Calculated properties

According to r²SCAN, the (110) surface of Zr3RhN [Cmcm] (9.4 Å film) has an electron work function of 3.28 eV.
At the rev-vdW-DF2 level, the (110) surface of Ba2Ca3Ag2 [C2/m] (12.6 Å film) shows an electron work function of 2.65 eV.
At the r²SCAN level, the (110) surface of Zr5MoRh4 [P4/mmm] (4.7 Å film) shows an electron work function of 3.81 eV.
At the HSE06 level, the (110) surface of orthorhombic RuB$_2$ (ruthenium diboride) [Pmmn, No. 59] (9.7 Å film) shows an electron work function of 5.34 eV.